First-principles data

quartz (SiO2) (P3221), P-H pair (P_Si–H_i), total spin moment of 1 μB in the -1 charge state and 0 μB in the -2 charge state, with a metastable structure in the -2 charge state / r2SCAN (remark: one charge is never the lowest (negative U); the pair isn't bound at some charges; such values missed their lab check) / Franck–Condon relaxation energy in charge state -1 after a vertical transition from charge state -2: 2.36 eV
monoclinic HfO2 (P21/c), vacancy-H pair (V_O–H_i), O site with 3 Hf ligands, mean bond length 2.08 Å, net spin moment 1 μB when the charge is +2 and 0 μB when it is +1, metastable geometry at charge +1 / r2SCAN (remark: one charge is never the lowest (negative U); the pair isn't bound at some charges; such values missed their lab check) / Franck–Condon relaxation energy in charge state +2 after a vertical transition from charge state +1: 1.01 eV / Huang–Rhys factor on the q = +2 potential energy surface, starting from the q = +1 structure: 33 / effective harmonic phonon energy of the q = +2 potential energy curve in the +2/+1 configuration coordinate diagram: 24 meV / Franck–Condon relaxation energy in charge state +1 after a vertical transition from charge state +2: 0.92 eV / Huang–Rhys factor on the q = +1 potential energy surface, starting from the q = +2 structure: 31 / effective harmonic phonon energy of the q = +1 potential energy curve in the +2/+1 configuration coordinate diagram: 23 meV
monoclinic ZnGaInO4 (P2/m), W-vacancy pair (WIn–VGa), ordered cation arrangement, at the In site with 6 O nearest neighbours, mean distance 2.19 Å, net magnetization 1 μB in charge state +1 and 0 μB in charge state 0, metastable structure in charge state +1 / HSE06 (remark: the same atoms are lower as another defect; such values missed their lab check) / Franck–Condon relaxation energy in charge state +1 after a vertical transition from charge state 0: 0.79 eV / Huang–Rhys factor on the q = +1 potential energy surface, starting from the q = 0 structure: 29 / effective harmonic phonon energy of the q = +1 potential energy curve in the +1/0 configuration coordinate diagram: 21 meV / Franck–Condon relaxation energy in charge state 0 after a vertical transition from charge state +1: 1.16 eV / Huang–Rhys factor on the q = 0 potential energy surface, starting from the q = +1 structure: 37 / effective harmonic phonon energy of the q = 0 potential energy curve in the +1/0 configuration coordinate diagram: 27 meV
monoclinic ZrO2 (P21/c), C on O's site, on the O site with 3 Zr neighbours at a mean 2.09 Å, net spin 0 μB at charge +6 and 1 μB at charge +5 / r2SCAN (remark: it has rearranged away from the named sites; one charge is never the lowest (negative U); an unsure charge correction; such values missed their lab check) / Franck–Condon relaxation energy in charge state +6 after a vertical transition from charge state +5: 1.99 eV / Huang–Rhys factor on the q = +6 potential energy surface, starting from the q = +5 structure: 39 / effective harmonic phonon energy of the q = +6 potential energy curve in the +6/+5 configuration coordinate diagram: 48 meV / effective harmonic phonon energy of the q = +5 potential energy curve in the +6/+5 configuration coordinate diagram: 50 meV
β-Ga2O3 (C2/m), substitutional As impurity at the Ga site (AsGa), 4-fold O-coordinated Ga site, mean distance 1.84 Å, total magnetic moment 0 μB for q = +2 and 1 μB for q = +1 / HSE06 (remark: one charge is never the lowest (negative U); such values missed their lab check) / Franck–Condon relaxation energy in charge state +2 after a vertical transition from charge state +1: 2.15 eV / Huang–Rhys factor on the q = +2 potential energy surface, starting from the q = +1 structure: 45 / effective harmonic phonon energy of the q = +2 potential energy curve in the +2/+1 configuration coordinate diagram: 45 meV / effective harmonic phonon energy of the q = +1 potential energy curve in the +2/+1 configuration coordinate diagram: 43 meV
alpha-Al2O3 (R-3c), N-vacancy pair (NO–VO), total spin moment of 1 μB in the +2 charge state and 0 μB in the +1 charge state, with a metastable structure in the +1 charge state / r2SCAN (remark: such values missed their lab check) / Franck–Condon relaxation energy in charge state +2 after a vertical transition from charge state +1: 1.39 eV / Huang–Rhys factor on the q = +2 potential energy surface, starting from the q = +1 structure: 21 / effective harmonic phonon energy of the q = +2 potential energy curve in the +2/+1 configuration coordinate diagram: 58 meV / Franck–Condon relaxation energy in charge state +1 after a vertical transition from charge state +2: 1.51 eV / Huang–Rhys factor on the q = +1 potential energy surface, starting from the q = +2 structure: 21 / effective harmonic phonon energy of the q = +1 potential energy curve in the +2/+1 configuration coordinate diagram: 64 meV
zinc-blende SiC, C self-interstitial (C_i), spin magnetic moments of 0 and 1 μB in charge states +2 and +1, respectively / DD-r2SCAN (remark: a lower electronic state was found; such values missed their lab check) / Franck–Condon relaxation energy in charge state +2 after a vertical transition from charge state +1: 0.55 eV / Huang–Rhys factor on the q = +2 potential energy surface, starting from the q = +1 structure: 8.6 / effective harmonic phonon energy of the q = +2 potential energy curve in the +2/+1 configuration coordinate diagram: 60 meV / Franck–Condon relaxation energy in charge state +1 after a vertical transition from charge state +2: 0.59 eV / Huang–Rhys factor on the q = +1 potential energy surface, starting from the q = +2 structure: 8.9 / effective harmonic phonon energy of the q = +1 potential energy curve in the +2/+1 configuration coordinate diagram: 62 meV
ZnO, substitutional Cu impurity at the Zn site (CuZn), spin magnetic moments of 2 and 1 μB in charge states +1 and 0, respectively / HISS (remark: from an extrapolated curve; such values missed their lab check) / Franck–Condon relaxation energy in charge state +1 after a vertical transition from charge state 0: 0.76 eV / Huang–Rhys factor on the q = +1 potential energy surface, starting from the q = 0 structure: 15
cubic In2O3, F-vacancy pair (FO–VIn), 6-fold O-coordinated In site, mean distance 2.19 Å, total magnetic moment 1 μB for q = -1 and 0 μB for q = -2 / HSE06 (remark: one charge is never the lowest (negative U); such values missed their lab check) / Franck–Condon relaxation energy in charge state -1 after a vertical transition from charge state -2: 0.97 eV / Huang–Rhys factor on the q = -1 potential energy surface, starting from the q = -2 structure: 32 / effective harmonic phonon energy of the q = -1 potential energy curve in the -1/-2 configuration coordinate diagram: 26 meV / Franck–Condon relaxation energy in charge state -2 after a vertical transition from charge state -1: 1.19 eV / Huang–Rhys factor on the q = -2 potential energy surface, starting from the q = -1 structure: 36 / effective harmonic phonon energy of the q = -2 potential energy curve in the -1/-2 configuration coordinate diagram: 30 meV
hexagonal La2O3 (P-3m1), Ge on La's site, net spin 1 μB at charge 0 and 0 μB at charge -1, in a metastable form at charge 0 / r2SCAN (remark: one charge is never the lowest (negative U); such values missed their lab check) / Franck–Condon relaxation energy in charge state 0 after a vertical transition from charge state -1: 1.10 eV / Huang–Rhys factor on the q = 0 potential energy surface, starting from the q = -1 structure: 30 / effective harmonic phonon energy of the q = 0 potential energy curve in the 0/-1 configuration coordinate diagram: 32 meV / Franck–Condon relaxation energy in charge state -1 after a vertical transition from charge state 0: 1.22 eV / Huang–Rhys factor on the q = -1 potential energy surface, starting from the q = 0 structure: 34 / effective harmonic phonon energy of the q = -1 potential energy curve in the 0/-1 configuration coordinate diagram: 31 meV
AlN, substitutional Li impurity at the Al site (LiAl), spin magnetic moments of 1 and 0 μB in charge states -1 and -2, respectively / HSE06 (remark: such values missed their lab check) / Franck–Condon relaxation energy in charge state -1 after a vertical transition from charge state -2: 0.73 eV / Huang–Rhys factor on the q = -1 potential energy surface, starting from the q = -2 structure: 11 / effective harmonic phonon energy of the q = -1 potential energy curve in the -1/-2 configuration coordinate diagram: 59 meV / Franck–Condon relaxation energy in charge state -2 after a vertical transition from charge state -1: 0.89 eV / Huang–Rhys factor on the q = -2 potential energy surface, starting from the q = -1 structure: 12 / effective harmonic phonon energy of the q = -2 potential energy curve in the -1/-2 configuration coordinate diagram: 69 meV
zinc-blende AlAs (F-43m), Ti on Al's site, net spin 1 μB at charge 0 and 2 μB at charge -1 / HSE06 (remark: such values missed their lab check) / Franck–Condon relaxation energy in charge state 0 after a vertical transition from charge state -1: 0.14 eV / Huang–Rhys factor on the q = 0 potential energy surface, starting from the q = -1 structure: 4.9 / effective harmonic phonon energy of the q = 0 potential energy curve in the 0/-1 configuration coordinate diagram: 25 meV / Franck–Condon relaxation energy in charge state -1 after a vertical transition from charge state 0: 0.13 eV / Huang–Rhys factor on the q = -1 potential energy surface, starting from the q = 0 structure: 4.8 / effective harmonic phonon energy of the q = -1 potential energy curve in the 0/-1 configuration coordinate diagram: 24 meV
GaN, Li-F pair (Li_Ga–F_i), spin magnetic moments of 0 and 1 μB in charge states +1 and 0, respectively / HISS (remark: the same atoms are lower as another defect; the spin is unsure; may be a broken-symmetry spin state; such values missed their lab check) / Franck–Condon relaxation energy in charge state +1 after a vertical transition from charge state 0: 0.89 eV / Huang–Rhys factor on the q = +1 potential energy surface, starting from the q = 0 structure: 26 / effective harmonic phonon energy of the q = +1 potential energy curve in the +1/0 configuration coordinate diagram: 30 meV / Franck–Condon relaxation energy in charge state 0 after a vertical transition from charge state +1: 0.98 eV / Huang–Rhys factor on the q = 0 potential energy surface, starting from the q = +1 structure: 26 / effective harmonic phonon energy of the q = 0 potential energy curve in the +1/0 configuration coordinate diagram: 34 meV
cubic diamond (C), Mg-H pair (Mg_C–H_i), spin magnetic moments of 2 and 1 μB in charge states +1 and 0, respectively / r2SCAN (remark: from an extrapolated curve; such values missed their lab check) / Franck–Condon relaxation energy in charge state 0 after a vertical transition from charge state +1: 0.10 eV / Huang–Rhys factor on the q = 0 potential energy surface, starting from the q = +1 structure: 1.6
beta-Si3N4, C-Ti pair (CSi–TiSi), total spin moment of 0 μB in the 0 charge state and 1 μB in the -1 charge state, with a metastable structure in the 0 charge state / DD-r2SCAN (remark: such values missed their lab check) / Franck–Condon relaxation energy in charge state 0 after a vertical transition from charge state -1: 0.74 eV / Huang–Rhys factor on the q = 0 potential energy surface, starting from the q = -1 structure: 9.4 / effective harmonic phonon energy of the q = 0 potential energy curve in the 0/-1 configuration coordinate diagram: 69 meV / Franck–Condon relaxation energy in charge state -1 after a vertical transition from charge state 0: 0.76 eV / Huang–Rhys factor on the q = -1 potential energy surface, starting from the q = 0 structure: 9.8 / effective harmonic phonon energy of the q = -1 potential energy curve in the 0/-1 configuration coordinate diagram: 67 meV
wurtzite BeO, H in an interstitial position (H_i), total spin moment of 0 μB in the +1 charge state and 1 μB in the 0 charge state, with a metastable structure in the +1 charge state / HISS (remark: one charge is never the lowest (negative U); such values missed their lab check) / Franck–Condon relaxation energy in charge state +1 after a vertical transition from charge state 0: 4.38 eV / Franck–Condon relaxation energy in charge state 0 after a vertical transition from charge state +1: 4.29 eV